Q: What does transition-state theory on r2SCAN+rVV10 give for one Cl2 molecule in reduced-density amorphous SiO₂ (at one cell's bottleneck, in a ring of 10 Si and 10 O atoms, centred 2.78 Å from the nearest atom of the undisturbed glass, closest contact Cl to O 2.86 Å) (remark: not checked against measurements; the glass is a bond-switching model; may hold only below about 10^3 Pa; uncertain by an order of magnitude or more; a real film may be far more permeable)?
A: The log10 of the permeability in mol/(m s Pa) (that cell's, dilute gas, 25 °C) is -14.5.